monoclinic HfZr<sub>4</sub>C<sub>4</sub> (C2/m), (31-2) slab; r2SCAN; work function: 3.37 eV
cubic Ni<sub>2</sub>TaGa (Fm-3m), (211) slab, NSP calculation; r2SCAN; work function: 4.44 eV
tetragonal PbPd<sub>2</sub>O<sub>4</sub> (I4<sub>1</sub>/a), (100) slab; r2SCAN; work function: 6.20 eV
pilsenite (Bi4Te3) (R-3m), (10-14) surface; r2SCAN+D4; work function: 4.34 eV
A15 Nb<sub>3</sub>Ga, (310) slab; r2SCAN; work function: 4.02 eV
orthorhombic HoNiCu<sub>4</sub> (Cmmm), (041) slab, NSP calculation; r2SCAN; work function: 3.89 eV
rhombohedral W<sub>6</sub>Mo (R-3), (21-30) slab; r2SCAN; work function: 4.26 eV
monoclinic Ce<sub>2</sub>Co<sub>2</sub>Ge<sub>2</sub>C (C2/m), (001) slab; r2SCAN; work function: 2.67 eV